Simulation summary

- Heusler GaCo$_{2}$Ti: AM05 incompressibility 201 GPa
- Ba3GeO (space group Pm-3m): DFT-PBEsol incompressibility 42 GPa
- Ca$_{2}$PbNP (space group P4/mmm, No. 123): SevenNet-l3i5 (machine-learned potential) incompressibility 56 GPa
- delafossite CuScO$_{2}$ (space group R-3m, No. 166): vdW-DF-cx incompressibility 145 GPa
- In$_{2}$LiAgTe$_{4}$ (space group Aem2, No. 39): PET-OMat-S+D3(BJ) (machine-learned potential) incompressibility 32 GPa
- K2NiF4-type ZrBa$_{2}$O$_{4}$: hybrid DFT (HSE06) incompressibility 117 GPa
- Pt$_{4}$Zr$_{2}$HfGe$_{2}$Si$_{2}$ (space group Immm, No. 71): DFT-PBEsol incompressibility 194 GPa
- AlCuIr$_{2}$ (space group P4/mmm, No. 123): DFT-PBEsol incompressibility 258 GPa
- GaSn$_{3}$ (space group Pm-3m, No. 221), on the lattice of Cu3Ga: DFT (r2SCAN) incompressibility 808 GPa
- AuGa$_{2}$InP$_{4}$ (space group P-42m, No. 111): PET-OMat-S (machine-learned potential) incompressibility 71 GPa
- BiTh (space group P6$_{3}$/mmc, No. 194): hybrid DFT (HSE06) incompressibility 72 GPa
- Zn$_{2}$SnCuO$_{4}$ (space group P2/m, No. 10): MACE-MPA-0 (machine-learned potential) incompressibility 118 GPa
- Mg3InN3 (space group P63/mmc): DFT-PBEsol incompressibility 93 GPa
- GaIn$_{2}$PSb$_{2}$ (space group I-4m2, No. 119): DFT (LDA) incompressibility 56 GPa
- LaY3As4 (space group Cmmm): PET-OMat-S (machine-learned potential) incompressibility 70 GPa
- Zr$_{2}$SiGeO$_{8}$ (space group I-4m2, No. 119): DFT-PBEsol incompressibility 212 GPa
- ZrTi$_{5}$CrN$_{7}$ (space group R3m, No. 160): PET-OMat-S (machine-learned potential) incompressibility 258 GPa
- Ru$_{3}$TiNbV (space group P4mm, No. 99): MACE-MPA-0 (machine-learned potential) incompressibility 220 GPa
- Mo$_{2}$Ba$_{3}$O$_{9}$ (space group R-3m, No. 166): vdW-DF-cx incompressibility 111 GPa
- In$_{4}$Pt (space group Im-3m, No. 229): optB86b-vdW incompressibility 55 GPa
- Pd$_{3}$Fe$_{5}$Mn$_{2}$ (space group P2/m, No. 10): MACE-MPA-0 (machine-learned potential) incompressibility 125 GPa
- Pb$_{3}$Ga$_{3}$Au$_{4}$ (space group P3m1, No. 156): DFT-PBEsol incompressibility 75 GPa
- Co2Pd2Pt (space group I4mm): PET-OMat-S (machine-learned potential) incompressibility 185 GPa
- PtLaAs (space group I4$_{1}$md, No. 109): BEEF-vdW incompressibility 99 GPa
- lithium gallium sulfide (space group I-42d, No. 122): DFT (LDA) incompressibility 50 GPa
- PtCo$_{2}$PdGe$_{2}$ (space group P3m1, No. 156): DFT (r2SCAN) incompressibility 158 GPa
- Al$_{3}$CuNiPdZr$_{3}$ (space group P-6, No. 174): MACE-MPA-0 (machine-learned potential) incompressibility 122 GPa
- Ni3AuO (space group Pm-3m): WC incompressibility 210 GPa
- MnFe2Al (space group F-43m): DFT (r2SCAN) (remark: not the ground state) incompressibility 153 GPa
- AgLaCa$_{2}$Se$_{4}$ (space group Cmmm, No. 65): PET-OMAD-S (machine-learned potential) incompressibility 53 GPa
- Ni$_{3}$PtZr$_{2}$Si$_{4}$ (space group P-4m2, No. 115): PET-OMat-S (machine-learned potential) incompressibility 168 GPa
- Ta$_{2}$ZrSi$_{2}$ (space group P4/mbm, No. 127): MACE-MPA-0 (machine-learned potential) incompressibility 163 GPa